Simulation summary

Within r²SCAN, C1 N5 Ti6(131) surface [C2/m] is found to have a WF of 2.9 eV.